Simulation summary

## Sc3Rh (P63/mmc), no spin
r2SCAN+rVV10 results
ρ: 5.01 g/cm³
cohesive energy per atom: 4.97 eV/atom
density of states at the Fermi level: 1.564 per eV per atom

## tetragonal Cu3BS4 (I-42m)
r²SCAN results
rigidity modulus: 39 GPa
Young's modulus E: 104 GPa

## orthorhombic Fe4ErGe2 (Pnnm)
r²SCAN results
bulk modulus K: 124 GPa

## orthorhombic NiMgTb(170) surface (Cmcm), nonmagnetic calculation
r²SCAN results
γ_surf: 1.10 J m-2

## monoclinic W3NbTa6 (P21/m)
r²SCAN results
ΔEf: -0.06 eV/atom

## cubic GaGd3 (Pm-3m)
r²SCAN results
volume: 26.9 Å³/atom

## hexagonal Ge6SiO8 (P63mc)
HSE06 results
calculated minimum direct band gap: 3.69 eV
calculated fundamental gap including spin–orbit effects: 3.68 eV

## BaMg2Ga2N4 (Cm), (40-1) surface
r²SCAN results
γ_surf: 1.08 J m-2

## monoclinic Fe7Ca2O11 (C2/m)
HSE06 results
calculated band-gap energy: 1.05 eV

## tetragonal Ga3Fe2 (I4/mmm)
r²SCAN results
highest magnetic moment on any atom: 2.37 Bohr magnetons
saturation magnetization: 0.00 T
unsigned degree of spin polarisation at EF: 0.00 %
energetic preference for ferromagnetism over the lowest-lying alternative ordering: -43 meV per magnetic atom

## monoclinic Ir7Co24Sc16Li(20-1) surface (C2/m)
r²SCAN results
γ_surf: 1.93 J m-2

## AgV3O8 (P21/m)
r²SCAN results
bulk modulus K: 61 GPa

## triclinic Zr15CeCa16O48 (P-1)
r2SCAN0 results
volume: 12.8 Å³/atom

## tetragonal Ir4Fe5 (I4/mmm), dilute Ta dopant
r²SCAN results
E_sol(Ta): -1.03 eV
ΔH_sol(Ta) at saturation: 1.15 eV
ΔV per Ta atom: 6.0 Å^3

## monoclinic Ir5La8Sr(20-1) surface (C2/m)
r²SCAN results
E_vac − EF: 2.64 eV

## orthorhombic Cd4SeS3 (Pmn21), Cu_i
r2SCAN+rVV10 results
remark: may include the filling of a band
Cu binding energy (one added atom): -1.96 eV

## Cd4TeSe3 (I-42m)
r²SCAN results
volume: 30.4 Å³/atom

## Cu2SiS3 (Imm2)
r2SCAN+rVV10 results
Wulff shape flatness: 1.12
percentage area of the main crystallographic form in the equilibrium habit: 29 %
surface energy weighted by Wulff facet area fractions: 0.561 J m-2

## tetragonal RhNiAs(111) surface (P4/nmm)
BEEF-vdW, on RPBE's structures results
adsorption energy ΔE_C calculated with the BEEF-vdW functional: 2.23 eV
CH3 adsorption energy (BEEF-vdW): 0.63 eV
BEEF-vdW adsorption energy difference E_ads(C) − E_ads(CH3): 1.61 eV

## orthorhombic Hf2CuTlSe5 (Cmcm), neutral Vac_Hf
r2SCAN+rVV10 results
change in net spin moment caused by a single vacancy: 0.00 Bohr magnetons

## monoclinic bismuth disulfide (BiS2) (C2/m)
r2SCAN+D4 results
ΔEf: -0.36 eV/atom

## RhTe2 (Pa-3), (110) surface
PBEsol results
E_vac − EF: 4.75 eV

## hexagonal HfSbH (P-6m2)
r²SCAN results
calculated dE_g/d ln V: 0.70 eV
pressure coefficient of the energy gap (dE_g/dp): -6.0 meV per GPa
calculated hydrostatic deformation potential of the lowest direct gap (dE_g^dir/dlnV): 0.70 eV

## B1 magnesium sulphide
RPA on RPBE's orbitals, for r2SCAN+rVV10's lowest face results
E_surf (RPA): 0.58 J m-2